Simulation summary

isolated system of one neutral krypton atom and one neutral bismuth atom, spin-polarized (unrestricted), lowest state found
functional: scalar-relativistic r²SCAN
expectation value of S² (3.75 Å apart): 3.75

isolated system of one neutral boron atom and one neutral iron atom, spin-polarized (unrestricted), lowest state found
functional: scalar-relativistic r²SCAN
expectation value of S² (0.35 Å apart): 0.75
expectation value of S² (0.4 Å apart): 0.75
expectation value of S² (0.45 Å apart): 0.75
expectation value of S² (0.5 Å apart): 0.75
expectation value of S² (0.6 Å apart): 0.75
expectation value of S² (0.7 Å apart): 0.75

isolated system of one neutral gallium atom and one neutral niobium atom, spin-polarized (unrestricted), lowest state found
functional: scalar-relativistic r²SCAN
expectation value of S² (1.3 Å apart): 2.02
expectation value of S² (1.4 Å apart): 2.03
expectation value of S² (1.5 Å apart): 2.01
expectation value of S² (1.6 Å apart): 2.02
expectation value of S² (1.8 Å apart): 2.03
expectation value of S² (2 Å apart): 12.01

isolated system of one neutral copper atom and one neutral silver atom, spin-polarized (unrestricted), lowest state found
functional: scalar-relativistic r²SCAN
expectation value of S² (2.2 Å apart): 0.00

isolated system of one neutral rubidium atom and one neutral hafnium atom, spin-polarized (unrestricted), lowest state found
functional: scalar-relativistic r²SCAN
expectation value of S² (2.4 Å apart): 3.81
expectation value of S² (2.6 Å apart): 3.83
expectation value of S² (2.8 Å apart): 3.84
expectation value of S² (3 Å apart): 3.84

isolated system of one neutral neon atom and one neutral bismuth atom, spin-polarized (unrestricted), lowest state found
functional: scalar-relativistic r²SCAN
expectation value of S² (1.2 Å apart): 0.76
expectation value of S² (1.3 Å apart): 0.76
expectation value of S² (1.4 Å apart): 0.76
expectation value of S² (1.5 Å apart): 0.75
expectation value of S² (1.6 Å apart): 0.75
expectation value of S² (1.8 Å apart): 0.75

isolated system of one neutral chlorine atom and one neutral lanthanum atom, spin-polarized (unrestricted), lowest state found
functional: scalar-relativistic r²SCAN
expectation value of S² (2 Å apart): 2.00
expectation value of S² (2.2 Å apart): 2.00

an isolated pair of neutral Ru and Os atoms, lowest electronic state found, spin-unrestricted
functional: scalar-relativistic r²SCAN
expectation value of S² (0.4 Å apart): 2.50
expectation value of S² (0.45 Å apart): 6.01
expectation value of S² (0.5 Å apart): 6.01
expectation value of S² (0.6 Å apart): 12
expectation value of S² (0.7 Å apart): 12
expectation value of S² (0.8 Å apart): 6.32

isolated system of one neutral magnesium atom and one neutral zinc atom, spin-polarized (unrestricted), lowest state found
functional: scalar-relativistic r²SCAN
expectation value of S² (0.5 Å apart): 2.01
expectation value of S² (0.6 Å apart): 2.01
expectation value of S² (0.7 Å apart): 6.00
expectation value of S² (0.8 Å apart): 2.38
expectation value of S² (0.9 Å apart): 2.09
expectation value of S² (1 Å apart): 2.04

isolated system of one neutral titanium atom and one neutral indium atom, spin-polarized (unrestricted), lowest state found
functional: scalar-relativistic r²SCAN
expectation value of S² (2 Å apart): 8.75
expectation value of S² (2.2 Å apart): 8.75
expectation value of S² (2.4 Å apart): 8.76

isolated system of one neutral bromine atom and one neutral silver atom, spin-polarized (unrestricted), lowest state found
functional: scalar-relativistic r²SCAN
expectation value of S² (1.3 Å apart): 0.00
expectation value of S² (1.4 Å apart): 0.00
expectation value of S² (1.5 Å apart): 0.00
expectation value of S² (1.6 Å apart): 0.00
expectation value of S² (1.8 Å apart): 0.00
expectation value of S² (2 Å apart): 0.00

an isolated pair of neutral Fe and Ba atoms, lowest electronic state found, spin-unrestricted
functional: scalar-relativistic r²SCAN
expectation value of S² (1.3 Å apart): 0.00
expectation value of S² (1.4 Å apart): 0.00
expectation value of S² (1.5 Å apart): 0.00
expectation value of S² (1.6 Å apart): 0.00
expectation value of S² (1.8 Å apart): 2.05
expectation value of S² (2 Å apart): 2.19